DFT results

| compound | symmetry | system | functional | remark | result |
|---|---|---|---|---|---|
| Na2YBiTe3Se | Pm | - | DFT-LDA | doubtful: it includes the strain energy of another functional's geometry | mixing enthalpy with respect to P2/m Na2YBiSe4 and P2/m Na2YBiTe4 3.938 meV/atom |
| Ir4NiPd3Si4 | I-42m | - | DFT (PBEsol) | - | DOS near E_F (about ±0.4 eV) 0.666 states/eV per atom; arithmetic mean of the Voigt and Reuss shear moduli 52.97 GPa; VRH-averaged elastic modulus E 147.2 GPa; elastic modulus C11 316.3 GPa; elastic modulus C12 132.9 GPa; elastic modulus C13 187.5 GPa |
| F6 Hg1 Rh1 | No. 148 | - | r2SCAN+SOC | - | magnetic moment 0.12 Bohr magnetons per atom |
| Au1 Hf1 In1 | No. 216 | - | PBE0 | - | calculated min. direct gap 1.818 eV |
| Hf1 Pt1 Zn1 | No. 63 | - | HSE06 hybrid DFT | - | calculated band gap E_g 0.00 eV |
| Ca2PtAuN | P4/mmm | on the lattice of Ca2NiAuN | DFT (PBEsol) | - | product of resistivity and electron mean free path along the c direction 8.695 10⁻¹⁶ Ω m² |
| Cu1 Ge1 La1 | No. 187 | - | r2SCAN meta-GGA | - | volume per atom 22.1 Å3/atom |
| Au3 Ga2 Zn1 | No. 123 | - | DFT (PBEsol) | - | enthalpy of formation -0.14 eV/atom |
| Cr3N2 | R-3m | -1.6% uniaxial strain along [1-100] | r2SCAN meta-GGA | - | DOS near E_F (about ±0.2 eV) 0.687 states/eV per atom; ΔE vs. the undeformed cell 3.508 meV/atom; uniaxial stress (+ tensile, − compressive) -8.374 GPa |
| Au2 F6 Ti1 | No. 162 | on the lattice of Ag2TiF6 | DFT (PBEsol) | - | lowest zone-center optical phonon frequency (negative if imaginary) -57.06 cm^-1 |
| Cu1 Ge1 Sr1 | No. 194 | -0.8% biaxial strain in the (11-20) plane | HSE06 hybrid DFT | - | lowest zone-center optical phonon frequency (negative if imaginary) 68.46 cm^-1 |
| Na3TeF | Pm-3m | -0.8% biaxial strain in the (001) plane | r2SCAN+D3(BJ) | - | volume per atom 19.6 Å3/atom |
| Bi1 Nb1 Zr1 | No. 139 | - | r2SCAN+SOC | - | volume per atom 22.4 Å3/atom |
| Mn1 Pd5 | No. 65 | - | DFT (PBEsol) | - | K_0 187 GPa |
| Al1 K1 Te2 | No. 15 | - | mBEEF | - | volume per atom 38.6 Å3/atom |
| Ag1 Hg2 In1 S4 | No. 121 | - | DFT (PBEsol) | - | enthalpy of formation -0.32 eV/atom |
| Au2 Ba2 Na2 Se3 Te1 | No. 1 | - | HSE06 hybrid DFT | - | calculated band gap E_g 2.76 eV |
| Hf3 O8 Ti1 | No. 12 | - | AK13 | - | average high-frequency dielectric constant 4.805; static refractive index n(0) averaged over directions 2.192 |
| PtCu3 | Pm-3m | - | PET-OMAD-S (machine-learned potential) | - | lowest zone-center optical phonon frequency (negative if imaginary) 134.6 cm^-1 |
| Ni1 Ti2 W1 | No. 225 | +0.5% uniaxial strain along [001] | DFT (PBEsol) | - | DOS near E_F (about ±0.2 eV) 0.490 states/eV per atom; mean Fermi velocity ⟨v_F⟩ 3.097 10⁵ m/s; ΔE vs. the undeformed cell 0.251 meV/atom; uniaxial stress (+ tensile, − compressive) 1.101 GPa |
| Al4 As1 P2 Sb1 | No. 160 | - | r2SCAN+D3(BJ) | - | enthalpy of formation -0.51 eV/atom |
| Hf2 In1 | No. 194 | - | PET-OMAD-S (machine-learned potential) | - | K_0 108 GPa |
| Al1 Ni1 Zn1 | No. 47 | - | DFT (PBEsol) | - | volume per atom 14.6 Å3/atom |
| HfPtNi2 | P4/mmm | - | DFT (PBEsol) | - | elastic modulus C13 159.4 GPa; elastic modulus C33 310.0 GPa; elastic modulus C44 128.8 GPa; Poisson's ratio (Voigt–Reuss–Hill average) 0.299; polycrystalline longitudinal sound velocity 4.890 km s⁻¹; transverse elastic wave velocity in the polycrystal 2.619 km s⁻¹ |
| Ge1 P1 Pd2 Sr1 | No. 107 | - | r2SCAN meta-GGA | - | ρ(300 K) 27.7 uOhm cm |
| N1 O1 Sb1 | No. 24 | - | PET-OMat-S (machine-learned potential) | - | volume per atom 20.6 Å3/atom |
| Nb1 P1 V1 | No. 189 | - | r2SCAN meta-GGA | - | DOS near E_F (about ±0.2 eV) 0.491 states/eV per atom |
| Cr1 Mn1 Nb2 | No. 225 | +1% uniaxial strain along [001] | HISS | - | DOS near E_F (about ±0.2 eV) 0.494 states/eV per atom; mean Fermi velocity ⟨v_F⟩ 5.924 10⁵ m/s; ΔE vs. the undeformed cell 1.808 meV/atom; uniaxial stress (+ tensile, − compressive) 4.043 GPa |
| Nb1 Ru3 | No. 194 | on the lattice of VRu3 | SevenNet-l3i5 (machine-learned potential) | - | lowest zone-center optical phonon frequency (negative if imaginary) 73.41 cm^-1 |
| Au1 La1 Pd2 | No. 160 | - | PBEsol+SOC | - | DOS near E_F (about ±0.2 eV) 0.547 states/eV per atom |
| Ga3 In1 N3 Sb1 | No. 156 | - | r2SCAN meta-GGA | - | crystallographic density D_x 5.997 g cm⁻³; ⟨d_NN⟩ 2.067 angstrom; lattice parameter a 3.267 angstrom; c lattice constant 14.61 angstrom; mean bond length between the N site and its 4 nearest neighbours 2.022 angstrom |
| Hg7 S2 Se2 Te3 | No. 160 | - | DFT (PBEsol) | - | K_0 48 GPa |